Relaxed structures from a DFT study of Ga on Al's site near the interface of Al2O3 on cation-terminated In0.5Ga0.5As(001)

They can include metastable forms and reference structures, such as a clean host or a free molecule. Learned potentials proposed many of the starting structures, and made any amorphous part.

A periodic cell (Al57As48Ga29H2In28O98), relaxed in HSE06:
262
Lattice="11.849 0 0 0 11.7451 0 0.4268 0.5867 31.418" pbc="T T T"
In 6.565 5.659 0.027
In 0.497 0.225 0.053
Ga 9.042 3.044 0.088
O 7.915 10.626 0.139
In 11.377 6.663 0.301
Ga 3.051 3.257 0.415
In 6.157 0.096 0.457
Ga 2.93 9.192 0.929
Ga 9.012 9.319 0.877
As 10.258 4.69 1.623
As 4.538 4.809 1.645
As 7.621 1.814 1.739
As 1.733 1.713 1.844
As 7.581 7.489 1.764
As 1.536 7.483 1.854
As 10.609 10.812 1.897
As 4.479 10.643 2.032
In 0.07 3.249 3.111
Ga 9.047 0.37 3.238
In 5.989 3.276 3.189
Ga 3.108 6.112 3.224
Ga 8.945 6.077 3.245
In 6.044 8.972 3.307
Ga 3.03 0.358 3.408
In 0.1 9.138 3.351
As 10.352 1.854 4.718
As 1.707 4.642 4.653
As 7.591 4.66 4.742
As 10.331 7.583 4.702
As 7.67 10.547 4.654
As 4.479 1.803 4.758
As 4.372 7.611 4.753
As 1.718 10.559 4.816
In 0.13 6.141 6.137
In 6.069 0.255 6.153
In 11.921 0.329 6.172
Ga 3.06 3.227 6.185
Ga 8.981 3.24 6.212
In 6.012 6.152 6.189
Ga 8.988 9.081 6.158
Ga 3.066 9.097 6.251
As 10.373 4.701 7.647
As 7.608 7.641 7.644
As 10.345 10.561 7.625
As 7.625 1.74 7.657
As 1.69 1.766 7.654
As 4.419 4.687 7.656
As 1.682 7.612 7.662
As 4.459 10.571 7.663
Ga 3.064 0.29 9.101
Ga 8.992 0.27 9.11
In 6.023 3.217 9.111
In 11.942 3.22 9.13
Ga 3.058 6.149 9.11
Ga 8.996 6.171 9.088
In 6.021 9.09 9.138
In 11.923 9.093 9.103
As 10.358 1.73 10.592
As 4.425 1.756 10.578
As 1.675 4.718 10.581
As 7.628 4.71 10.56
As 4.434 7.587 10.587
As 10.355 7.607 10.588
As 1.67 10.569 10.556
As 7.626 10.554 10.589
In 6.058 0.317 12.035
Ga 3.044 3.242 12.005
Ga 8.997 3.242 12.015
Ga 3.013 9.056 11.976
Ga 8.971 9.055 12.038
In 11.947 0.267 12.081
In 6.057 6.155 12.08
In 11.949 6.163 12.092
As 4.407 10.522 13.363
As 1.663 1.832 13.49
As 7.632 1.827 13.498
As 4.426 4.67 13.494
As 10.369 4.66 13.546
As 10.325 10.501 13.505
As 7.656 7.601 13.583
As 1.671 7.663 13.559
Ga 3.083 0.285 14.754
Ga 8.995 0.305 14.891
Ga 3.061 6.135 14.935
In 5.99 9.15 14.895
In 5.975 3.209 15.008
In 11.939 3.238 15.096
Ga 9.025 6.08 15.063
In 11.813 9.011 15.066
As 1.612 10.715 16.211
As 4.511 1.489 16.335
As 7.464 10.769 16.307
As 4.507 7.576 16.38
As 10.373 1.611 16.483
As 7.646 4.56 16.523
As 1.769 4.724 16.489
As 10.394 7.449 16.676
Ga 2.902 9.062 17.41
Ga 8.76 9.11 17.494
Ga 3.074 2.926 17.629
In 6.418 6.452 17.793
In 0.422 0.515 17.989
Ga 8.874 2.838 17.997
O 1.53 8.013 18.156
In 6.099 0.401 18.265
In 0.498 6.202 18.301
O 7.382 8.164 18.389
O 1.624 2.137 18.579
O 7.854 1.507 18.915
O 4.346 3.348 18.942
H 9.641 3.722 19.021
O 2.834 10.027 19.086
O 8.764 10.158 19.114
O 3.379 6.029 19.518
O 4.365 0.71 19.587
Al 1.374 8.998 19.589
O 5.746 10.26 19.669
O 0.729 4.63 19.759
Al 4.588 4.85 19.791
O 6.08 5.837 19.784
Al 7.234 9.301 19.753
O 11.527 9.344 19.847
O 11.67 11.766 19.908
Al 1.172 2.967 20.067
Al 10.21 10.637 20.113
Al 4.063 10.8 20.134
O 11.808 6.963 20.46
Al 4.402 2.261 20.558
Al 8.048 1.485 20.731
O 11.495 2.499 20.827
O 6.304 2.222 20.887
O 2.292 8.333 20.945
Al 3.112 6.822 20.999
O 9.608 0.491 21.088
O 2.628 2.942 21.071
Al 0.474 5.519 21.241
O 7.213 8.213 21.191
Al 11.031 8.341 21.333
O 4.776 4.034 21.375
Al 6.225 6.712 21.351
O 9.611 9.542 21.403
O 8.601 3.101 21.491
Al 11.462 0.824 21.583
O 3.21 10.639 21.787
Al 10.326 3.281 21.945
Al 6.746 3.698 21.898
O 7.385 11.942 21.896
O 2.139 5.669 21.991
O 4.576 6.917 21.977
O 4.338 1.213 22.15
O 10.976 4.914 22.228
O 1.272 0.939 22.361
Al 3.101 4.085 22.421
O 6.955 5.444 22.357
O 9.914 7.389 22.455
Al 8.518 8.551 22.485
O 0.362 9.033 22.521
Al 2.179 9.264 22.462
Al 6.021 1.105 22.57
Al 9.027 11.483 22.775
Al 2.9 12.135 22.783
O 10.911 11.428 22.978
O 11.038 2.361 23.279
O 6.554 2.702 23.34
Al 10.278 6.027 23.483
O 1.634 3.746 23.57
O 2.933 8.115 23.605
O 4.179 4.745 23.709
O 8.575 9.963 23.652
Al 1.045 2.067 23.766
Al 3.854 6.567 23.781
O 7.646 7.681 23.831
Al 11.817 10.207 23.807
O 8.902 1.155 23.915
Al 7.27 5.99 24.057
O 1.795 10.314 24.062
O 6.219 0.463 24.328
O 2.819 1.283 24.333
O 8.957 5.18 24.26
O 11.749 6.363 24.431
Al 7.399 1.763 24.541
Al 1.199 5.125 24.652
O 5.325 6.824 24.712
Al 10.336 1.711 24.919
Al 8.207 8.936 25.086
Al 2.404 8.953 25.071
O 12.12 1.449 25.219
Al 5.056 4.599 25.248
O 2.627 6 25.181
O 11.012 9.547 25.226
O 6.803 4.77 25.253
O 6.376 9.536 25.372
O 9.484 7.556 25.585
Al 8.559 4.14 25.739
Al 11.393 7.755 25.712
O 10.282 3.394 25.84
Al 6.112 11.224 25.787
Al 3.71 1.418 25.855
Al 5.407 8.164 25.879
O 7.886 2.499 26
O 4.571 3.014 26.007
O 1.101 4.32 26.233
O 1.238 8.317 26.197
O 3.729 8.743 26.198
O 9.775 0.508 26.256
O 4.603 11.766 26.475
O 8.593 9.703 26.684
Al 10.284 10.512 26.696
Al 0.731 1.018 26.822
Al 2.621 5.212 26.903
O 4.501 5.348 26.872
O 2.415 1.385 27.112
Al 11.533 3.686 27.101
O 11.131 6.502 27.063
Al 9.365 6.632 27.08
O 6.546 7.488 27.101
O 12.096 11.148 27.052
O 6.973 12.021 27.159
O 8.658 5.047 27.29
Al 8.469 1.276 27.352
Al 2.612 8.118 27.581
O 11.612 2.083 27.845
Al 4.758 3.618 27.779
O 1.92 6.498 27.936
Al 7.623 8.857 28.026
Al 5.565 6.33 28.13
O 2.998 3.948 28.231
O 10.818 9.436 28.203
Al 5.517 11.934 28.333
O 4.839 1.99 28.444
O 4.167 7.572 28.404
O 8.595 2.643 28.516
O 6.155 4.591 28.499
Al 12.127 6.221 28.46
O 8.852 7.479 28.468
O 6.031 9.75 28.451
Al 12.221 10.378 28.601
Al 3.162 1.489 28.735
Al 7.908 4.203 28.741
O 12.073 4.47 28.697
O 1.938 9.465 28.71
O 9.265 12.007 28.757
O 3.817 11.621 29.08
Ga 10.617 1.394 29.297
Al 5.199 8.557 29.443
Al 1.723 3.804 29.514
Al 9.976 8.481 29.458
O 8.42 9.513 29.514
O 6.183 7.105 29.748
O 11.418 7.168 29.694
O 11.902 11.718 29.729
Al 2.999 10.329 29.833
Al 8.126 11.179 29.809
O 6.566 12.033 29.831
O 1.962 2.072 29.86
O 8.263 4.724 30.451
O 4.163 9.271 30.647
O 10.677 2.441 30.785
O 2.136 4.699 30.921
H 4.536 2.981 31.022
O 10.448 8.837 31.168
O 2.199 10.831 31.296

A periodic cell (Al57As48Ga29H2In28O98), relaxed in HSE06:
262
Lattice="11.849 0 0 0 11.7451 0 0.4268 0.5867 31.418" pbc="T T T"
In 6.498 5.756 0.038
Ga 8.976 3.228 0.228
O 1.903 10.281 0.162
O 7.937 10.643 0.155
In 11.432 6.698 0.272
Ga 3.039 3.305 0.399
In 6.164 0.087 0.478
Ga 3.089 9.121 0.928
Ga 9.027 9.323 0.881
As 4.53 4.835 1.663
As 10.3 4.779 1.674
As 1.74 1.731 1.813
As 7.594 1.847 1.758
As 7.594 7.52 1.786
As 10.638 10.855 1.825
As 1.586 7.481 1.857
As 4.554 10.623 2.08
In 0.105 3.262 3.111
Ga 9.08 0.414 3.204
In 5.982 3.307 3.213
Ga 3.109 6.117 3.253
Ga 8.972 6.136 3.279
In 0.158 9.182 3.285
Ga 3.049 0.374 3.371
In 6.106 8.992 3.376
As 10.373 1.877 4.711
As 1.719 4.65 4.68
As 7.608 4.691 4.745
As 10.375 7.653 4.689
As 7.734 10.589 4.668
As 4.482 1.814 4.76
As 4.391 7.624 4.766
As 1.74 10.587 4.8
In 6.093 0.28 6.146
In 0.142 6.175 6.131
In 0.092 0.344 6.163
Ga 3.071 3.231 6.2
Ga 8.995 3.262 6.207
In 6.027 6.169 6.206
Ga 3.081 9.119 6.245
Ga 9.032 9.116 6.173
As 10.387 4.726 7.64
As 7.633 7.666 7.642
As 10.376 10.589 7.643
As 1.699 1.775 7.663
As 7.643 1.763 7.659
As 4.434 4.697 7.665
As 1.699 7.634 7.662
As 4.479 10.591 7.656
Ga 3.08 0.301 9.103
Ga 9.006 0.291 9.115
In 6.037 3.23 9.119
In 11.95 3.24 9.126
Ga 3.071 6.164 9.109
Ga 9.009 6.188 9.087
In 6.035 9.106 9.134
In 11.943 9.105 9.113
As 4.436 1.767 10.582
As 10.37 1.75 10.595
As 1.686 4.732 10.581
As 7.642 4.725 10.563
As 4.447 7.601 10.585
As 10.368 7.62 10.591
As 1.688 10.582 10.563
As 7.638 10.569 10.588
In 6.066 0.325 12.037
Ga 3.051 3.252 12.005
Ga 9.005 3.255 12.02
Ga 3.025 9.063 11.979
Ga 8.979 9.067 12.037
In 11.956 0.278 12.08
In 6.064 6.165 12.08
In 11.957 6.17 12.094
As 4.415 10.529 13.366
As 1.669 1.842 13.492
As 7.638 1.836 13.5
As 4.433 4.677 13.494
As 10.332 10.512 13.504
As 10.376 4.668 13.551
As 7.664 7.61 13.583
As 1.679 7.669 13.561
Ga 3.085 0.29 14.752
Ga 8.997 0.311 14.893
Ga 3.064 6.137 14.935
In 5.995 9.154 14.896
In 5.977 3.212 15.011
In 11.938 3.238 15.101
Ga 9.03 6.087 15.065
In 11.813 9.013 15.064
As 1.61 10.718 16.206
As 4.51 1.492 16.336
As 7.466 10.774 16.309
As 4.51 7.578 16.378
As 10.37 1.612 16.493
As 7.651 4.559 16.524
As 1.772 4.722 16.488
As 10.395 7.453 16.677
Ga 2.901 9.063 17.4
Ga 8.758 9.111 17.494
Ga 3.067 2.92 17.631
In 6.417 6.448 17.789
In 0.416 0.503 17.995
Ga 8.868 2.836 18.008
O 1.528 8.011 18.14
In 6.092 0.4 18.266
In 0.502 6.195 18.298
O 7.38 8.161 18.385
O 1.613 2.129 18.578
O 7.84 1.509 18.928
O 4.34 3.338 18.943
H 9.628 3.717 19.04
O 2.824 10.031 19.076
O 8.752 10.161 19.116
O 3.358 6.012 19.513
O 4.361 0.706 19.595
Al 1.365 8.996 19.57
Al 7.224 9.297 19.748
O 5.737 10.255 19.665
O 0.708 4.614 19.755
Al 4.576 4.843 19.787
O 6.069 5.83 19.776
O 11.515 9.335 19.824
O 11.662 11.76 19.921
Al 1.156 2.955 20.066
Al 10.201 10.632 20.113
Al 4.054 10.794 20.129
O 11.8 6.951 20.448
Al 4.384 2.254 20.563
Al 8.03 1.482 20.744
O 11.484 2.489 20.841
O 6.286 2.216 20.906
O 2.285 8.324 20.921
Al 3.093 6.806 20.994
O 9.594 0.487 21.103
O 2.616 2.927 21.063
Al 0.451 5.504 21.235
O 7.204 8.209 21.185
Al 6.217 6.706 21.342
Al 11.023 8.33 21.315
O 4.758 4.029 21.374
O 9.611 9.532 21.395
O 8.583 3.094 21.509
Al 11.454 0.816 21.596
O 3.2 10.634 21.777
Al 6.729 3.698 21.911
O 7.369 11.949 21.919
Al 10.312 3.268 21.956
O 2.119 5.653 21.987
O 4.564 6.891 21.961
O 4.31 1.213 22.171
O 10.952 4.904 22.224
O 1.254 0.933 22.388
Al 3.089 4.069 22.412
O 6.935 5.443 22.361
O 9.907 7.382 22.442
Al 2.174 9.252 22.437
Al 8.515 8.551 22.478
O 0.357 9.031 22.494
Al 5.995 1.105 22.583
Al 9.012 11.496 22.79
Al 2.878 12.114 22.802
O 10.898 11.433 22.999
O 11.027 2.358 23.3
O 6.521 2.707 23.359
Al 10.243 6.017 23.473
O 1.631 3.73 23.558
O 2.931 8.094 23.566
O 8.567 9.97 23.644
O 4.176 4.714 23.712
Al 1.041 2.057 23.806
Al 3.87 6.549 23.772
O 7.656 7.687 23.825
Al 11.811 10.19 23.789
O 8.882 1.171 23.933
O 1.793 10.298 24.038
Al 7.203 6.012 24.07
O 6.194 0.466 24.348
O 8.921 5.191 24.269
O 2.781 1.25 24.364
O 11.728 6.346 24.412
Al 7.371 1.766 24.552
Al 1.2 5.131 24.611
O 5.373 6.835 24.649
Al 10.321 1.732 24.929
Al 2.4 8.924 25.033
O 2.627 6.006 25.146
Al 8.205 8.941 25.079
Al 5.051 4.475 25.234
O 6.781 4.741 25.248
O 10.985 9.516 25.185
O 12.097 1.541 25.298
O 6.378 9.54 25.363
O 9.469 7.557 25.587
Al 8.525 4.155 25.742
Al 11.377 7.733 25.681
Al 5.429 8.149 25.841
Al 6.073 11.214 25.798
Al 3.654 1.358 25.901
O 10.243 3.413 25.86
O 7.856 2.493 26.026
O 4.554 2.933 26.02
O 1.222 8.3 26.149
O 3.741 8.686 26.132
O 1.114 4.308 26.186
O 9.748 0.503 26.26
O 4.554 11.704 26.494
O 8.587 9.711 26.679
Al 10.28 10.495 26.657
O 4.512 5.295 26.814
Al 0.66 1.02 26.905
Al 2.635 5.18 26.859
O 12.07 11.121 26.924
O 11.114 6.492 27.049
Al 11.557 3.699 27.056
Al 9.348 6.653 27.087
O 6.567 7.485 27.075
O 2.359 1.358 27.158
O 6.936 11.997 27.179
Al 8.42 1.23 27.307
O 8.612 5.076 27.299
Al 2.666 8.032 27.514
Al 4.722 3.568 27.794
O 11.526 2.114 27.902
O 1.921 6.453 27.874
Al 7.604 8.875 28.035
Al 5.57 6.322 28.097
O 2.987 3.961 28.212
O 10.839 9.445 28.164
O 4.193 7.498 28.33
Al 12.136 6.23 28.433
O 5.989 9.765 28.444
Al 0.543 10.2 28.355
Al 5.472 11.832 28.393
O 4.784 1.94 28.464
O 8.59 2.711 28.491
O 6.123 4.582 28.507
O 8.851 7.502 28.483
O 2.034 9.277 28.608
O 12.071 4.478 28.665
Al 3.112 1.4 28.784
Al 7.87 4.296 28.767
O 9.3 12.126 28.821
Ga 10.177 1.962 29.218
O 3.794 11.562 29.156
Al 9.997 8.516 29.44
Al 5.089 8.579 29.405
Al 1.732 3.84 29.504
O 8.449 9.577 29.47
O 1.009 11.354 29.563
O 6.164 7.164 29.726
O 11.447 7.193 29.669
Al 8.166 11.228 29.829
O 6.586 12.041 29.844
O 1.956 2.123 29.888
Al 2.685 10.421 29.886
O 8.212 4.801 30.469
O 4.006 9.248 30.58
O 10.564 2.659 30.805
O 2.13 4.761 30.901
H 4.534 3.065 30.987
O 10.454 8.851 31.153
In 1.011 0.758 31.403

A periodic cell (Al57As48Ga29H2In28O98, charge -1, net moment 1 μB), relaxed in HSE06:
262
Lattice="11.849 0 0 0 11.7451 0 0.4268 0.5867 31.418" pbc="T T T"
In 6.536 5.729 0.021
Ga 8.996 3.225 0.21
O 1.913 10.298 0.157
O 7.944 10.649 0.153
In 11.426 6.708 0.282
Ga 3.046 3.336 0.415
In 6.173 0.096 0.48
Ga 3.087 9.13 0.932
Ga 9.03 9.33 0.898
As 7.595 1.87 1.748
As 10.299 4.782 1.675
As 4.528 4.881 1.663
As 1.741 1.747 1.809
As 7.584 7.542 1.791
As 10.64 10.873 1.825
As 1.576 7.497 1.86
As 4.555 10.633 2.08
In 0.11 3.276 3.119
Ga 9.069 0.429 3.198
In 5.972 3.336 3.194
Ga 3.09 6.121 3.259
Ga 8.963 6.154 3.273
In 0.151 9.197 3.287
Ga 3.05 0.391 3.369
In 6.11 9.011 3.389
As 10.367 1.89 4.706
As 1.71 4.663 4.697
As 7.603 4.704 4.74
As 10.37 7.666 4.689
As 7.731 10.613 4.676
As 4.484 1.835 4.753
As 4.38 7.639 4.763
As 1.739 10.602 4.799
In 6.087 0.3 6.147
In 0.128 6.186 6.135
In 0.087 0.36 6.161
Ga 3.068 3.242 6.201
Ga 8.992 3.277 6.205
In 6.02 6.184 6.2
Ga 3.081 9.133 6.247
Ga 9.023 9.128 6.17
As 10.379 4.74 7.643
As 7.627 7.678 7.639
As 10.374 10.599 7.641
As 1.696 1.788 7.661
As 7.638 1.779 7.658
As 4.433 4.707 7.665
As 1.693 7.647 7.66
As 4.476 10.608 7.655
Ga 3.072 0.311 9.1
Ga 9.003 0.304 9.11
In 6.039 3.246 9.127
In 11.945 3.251 9.119
Ga 3.066 6.176 9.105
Ga 8.996 6.197 9.086
In 6.028 9.117 9.126
In 11.941 9.119 9.116
As 4.431 1.777 10.579
As 10.367 1.762 10.592
As 1.681 4.741 10.578
As 7.643 4.739 10.573
As 4.443 7.613 10.582
As 10.36 7.63 10.588
As 1.687 10.594 10.566
As 7.632 10.579 10.582
In 6.061 0.333 12.035
Ga 3.048 3.261 12.003
Ga 8.999 3.259 12.019
Ga 3.014 9.065 11.976
Ga 8.973 9.079 12.035
In 11.946 0.282 12.074
In 6.053 6.172 12.078
In 11.95 6.18 12.091
As 4.41 10.531 13.361
As 1.661 1.845 13.484
As 7.634 1.84 13.501
As 4.429 4.683 13.495
As 10.325 10.521 13.506
As 10.373 4.671 13.55
As 7.655 7.618 13.577
As 1.673 7.673 13.564
Ga 3.077 0.292 14.746
Ga 8.99 0.315 14.894
Ga 3.054 6.134 14.935
In 5.99 9.161 14.896
In 5.967 3.212 15.005
In 11.941 3.243 15.099
Ga 9.021 6.093 15.058
In 11.8 9.012 15.058
As 1.603 10.715 16.202
As 4.502 1.492 16.333
As 7.461 10.78 16.314
As 4.502 7.58 16.374
As 10.368 1.618 16.492
As 7.643 4.559 16.518
As 1.771 4.722 16.497
As 10.382 7.458 16.677
Ga 2.887 9.056 17.398
Ga 8.746 9.113 17.492
Ga 3.062 2.917 17.628
In 6.408 6.449 17.782
In 0.413 0.502 17.989
Ga 8.869 2.848 18.005
O 1.523 7.994 18.143
In 6.089 0.409 18.262
In 0.459 6.185 18.288
O 7.371 8.16 18.388
O 1.615 2.121 18.585
O 7.851 1.517 18.93
O 4.34 3.328 18.945
H 9.635 3.738 19.029
O 2.81 10.024 19.079
O 8.745 10.155 19.124
O 3.377 6.008 19.514
O 4.353 0.697 19.6
Al 1.359 8.978 19.571
O 5.723 10.235 19.683
O 0.72 4.611 19.765
Al 4.588 4.833 19.785
O 6.081 5.818 19.777
Al 7.215 9.292 19.75
O 11.511 9.326 19.828
O 11.662 11.75 19.92
Al 1.16 2.951 20.069
Al 10.2 10.625 20.111
Al 4.046 10.784 20.127
O 11.805 6.951 20.465
Al 4.383 2.245 20.561
Al 8.036 1.477 20.74
O 11.487 2.481 20.842
O 6.288 2.207 20.905
O 2.289 8.316 20.924
Al 3.103 6.801 20.99
O 9.599 0.483 21.103
O 2.62 2.921 21.068
Al 0.462 5.503 21.239
O 7.21 8.201 21.188
Al 6.223 6.699 21.339
Al 11.024 8.328 21.322
O 4.765 4.022 21.374
O 9.615 9.535 21.406
O 8.587 3.089 21.508
Al 11.458 0.806 21.589
O 3.198 10.63 21.78
Al 6.73 3.691 21.907
O 7.375 11.942 21.915
Al 10.317 3.264 21.955
O 2.131 5.651 21.991
O 4.571 6.889 21.962
O 4.313 1.207 22.173
O 10.958 4.899 22.224
O 1.256 0.927 22.386
Al 3.095 4.064 22.412
O 6.939 5.436 22.36
O 9.907 7.379 22.447
Al 2.177 9.248 22.438
Al 8.515 8.547 22.481
O 0.361 9.028 22.499
Al 6 1.098 22.575
Al 9.018 11.486 22.785
Al 2.88 12.11 22.802
O 10.903 11.43 23
O 11.031 2.36 23.302
O 6.526 2.699 23.354
Al 10.25 6.012 23.471
O 1.634 3.727 23.557
O 2.935 8.092 23.568
O 8.567 9.964 23.648
O 4.18 4.709 23.712
Al 1.041 2.053 23.803
Al 3.871 6.544 23.769
O 7.657 7.681 23.828
Al 11.816 10.188 23.794
O 8.889 1.162 23.926
O 1.797 10.296 24.042
Al 7.209 6.005 24.067
O 6.2 0.457 24.341
O 8.927 5.183 24.261
O 2.784 1.25 24.361
O 11.733 6.34 24.412
Al 7.377 1.757 24.543
Al 1.205 5.125 24.613
O 5.372 6.827 24.65
Al 10.326 1.724 24.926
Al 2.404 8.922 25.034
O 2.63 6 25.146
Al 8.205 8.934 25.081
Al 5.054 4.479 25.236
O 6.786 4.736 25.244
O 10.987 9.511 25.186
O 12.102 1.527 25.294
O 6.377 9.534 25.359
O 9.474 7.55 25.584
Al 8.534 4.146 25.732
Al 11.381 7.728 25.681
Al 5.43 8.143 25.841
Al 6.073 11.209 25.792
Al 3.657 1.359 25.898
O 10.252 3.406 25.855
O 7.863 2.486 26.014
O 4.557 2.934 26.018
O 1.226 8.295 26.148
O 3.744 8.682 26.133
O 1.119 4.301 26.187
O 9.751 0.493 26.254
O 4.554 11.7 26.482
O 8.587 9.704 26.679
Al 10.282 10.488 26.659
O 4.516 5.295 26.815
Al 0.666 1.012 26.902
Al 2.639 5.177 26.862
O 12.073 11.113 26.922
Al 11.562 3.693 27.057
O 11.121 6.489 27.051
Al 9.355 6.648 27.085
O 6.572 7.481 27.068
O 2.364 1.356 27.154
O 6.937 11.993 27.171
Al 8.424 1.219 27.3
O 8.623 5.069 27.283
Al 2.67 8.028 27.517
Al 4.73 3.566 27.794
O 11.531 2.106 27.896
O 1.922 6.45 27.874
Al 7.602 8.865 28.038
Al 5.58 6.322 28.102
O 2.994 3.959 28.213
O 10.839 9.443 28.166
O 4.196 7.495 28.33
Al 12.138 6.227 28.44
O 5.986 9.764 28.438
Al 0.545 10.196 28.357
Al 5.478 11.822 28.394
O 4.789 1.936 28.459
O 8.603 2.693 28.468
O 6.137 4.575 28.495
O 8.856 7.498 28.479
O 2.036 9.274 28.608
Al 7.887 4.278 28.746
O 12.077 4.473 28.664
Al 3.117 1.397 28.781
O 9.305 12.109 28.814
O 3.797 11.557 29.146
Ga 10.184 1.945 29.215
Al 9.995 8.514 29.444
Al 5.091 8.577 29.408
Al 1.74 3.838 29.508
O 8.444 9.571 29.469
O 1.013 11.353 29.559
O 6.176 7.169 29.712
O 11.448 7.195 29.672
Al 8.17 11.222 29.831
O 6.591 12.037 29.84
O 1.96 2.121 29.882
Al 2.686 10.424 29.887
O 8.272 4.78 30.42
O 4.006 9.249 30.58
O 10.584 2.634 30.801
O 2.131 4.77 30.897
H 4.527 3.087 30.989
O 10.448 8.857 31.154
In 1.006 0.767 31.407
